NbWTiC3 in Cm by HSEsol -> density of states within about 0.2 eV of the Fermi level 0.486 states/eV per atom
tetragonal Co2VZn in P4/mmm, No. 123, +3% shear strain between [110] and [001] by DFT-PBEsol (remark: without LO-TO splitting) -> highest zone-center phonon 294 cm-1